Calculated properties

According to PBE, a (11-20) slab of InBPAs (space group P3m1, #156) (7.4 Å film) (remark: doubtful: it includes the strain energy of another functional's geometry) has a surface formation energy of 0.14 J m-2. At the MACE-MPA-0 (machine-learned potential) level, a (11-20) slab of TaVC (space group P3m1, #156) (4.5 Å film) shows a surface formation energy of 3.06 J m-2. At the PBEsol level, a (11-20) slab of ordered In0.8Al0.2P (space group R3m, #160) (8.3 Å film) (remark: doubtful: it includes the strain energy of another functional's geometry) shows a surface formation energy of 0.69 J m-2. According to r2SCAN, a (110) slab of cubic BN (3.8 Å film) (remark: doubtful: it includes the strain energy of another functional's geometry) has a surface formation energy of 3.21 J m-2. According to vdW-DF-cx, the (001) surface of rock-salt RbCl (space group Fm-3m) (13.1 Å film) (remark: doubtful: it includes the strain energy of another functional's geometry) has a surface formation energy of 0.21 J m-2. At the MACE-MPA-0 (machine-learned potential) level, a (10-10) slab of Ni6Ge2P (space group P-62m, #189) (15.9 Å film) shows a surface formation energy of 1.58 J m-2. At the PET-OMat-S (machine-learned potential) level, a (11-20) slab of MoN (space group P63/mmc, #194) (7.2 Å film) shows a surface formation energy of 2.08 J m-2. According to PBE, a (11-20) slab of ordered InP0.5Sb0.5 (space group P3m1, #156) (6.7 Å film) has a surface formation energy of 0.35 J m-2. At the PET-OMat-S (machine-learned potential) level, a (11-20) slab of ordered Cd0.5Zn0.5S (space group R3m, #160) (7.9 Å film) shows a surface formation energy of 0.32 J m-2. Experimentally, SiO2 (amorphous) has a mean surface energy of 0.26 J/m² (296 K, total surface energy, anhydrous, heat of solution). According to LDA, a (001) slab of α-cristobalite SiO2 (7.0 Å film) (remark: doubtful: it includes the strain energy of another functional's geometry) has a surface formation energy of 2.19 J m-2. At the LDA level, a (001) slab of molybdomenite (PbSeO3) (6.4 Å film) (remark: doubtful: it includes the strain energy of another functional's geometry) shows a surface formation energy of 0.22 J m-2. At the PBE level, the (001) surface of β-FeB (space group Pnma) (8.0 Å film) shows a surface formation energy of 2.74 J m-2.